We ran harmonic transition-state theory on rev-vdW-DF2 on Ru(C2H5)(a) → Ru(C2H4)(a) + H(a) on the Ru(0001) facet (remark: this method missed its lab check on barriers; the barrier may be too low, as DFT didn't follow the whole path) and found that its base-10 logarithm of the forward reaction rate constant in s⁻¹ at 200 °C is 11.9, its base-10 logarithm of the forward reaction rate constant in s⁻¹ at 300 °C is 12.1, its base-10 logarithm of the forward reaction rate constant in s⁻¹ at 400 °C is 12.2 and its log10 of the reverse reaction rate per site in s⁻¹ at unit coverages and 300 °C is 8.9.